DFT results

Compound; Symmetry; Theory; Result
V4O9; Cm; r2SCAN; "largest site-resolved magnetic moment 0.96 μB; magnetisation μ0M 0.17 T; energy gain of the FM state over the most stable alternative spin configuration 103 meV per magnetic atom"
Rb₅Pd₂Cl₉; C2/m; r2SCAN; "mass per unit volume 3.35 g cm⁻³; decomposition energy (negative if stable) 38 meV atom⁻¹; crystal binding energy relative to isolated atoms 3.14 eV atom⁻¹"
NiBO₃; Cmcm; r2SCAN+U; "mass per unit volume 4.10 g cm⁻³; decomposition energy (negative if stable) 136 meV atom⁻¹"
LiHoS₂; R-3m; r2SCAN+rVV10; cell volume per atom 20 Å3/atom